DFT results

Q: What does r2SCAN on HSE06 geometries give for As substituting for N next to P substituting for N in hexagonal gallium mononitride (charge +1, spin 1/2, about C1 symmetry, nucleus: Ga with 3 N at 1.92 Å and 1 As at 2.35 Å, 2.35 Å from the atom with the most spin)?
A: The CQ(⁶⁹Ga) is 28.6 MHz and the net unpaired spin inside the atomic Voronoi polyhedron is 0.065 electrons.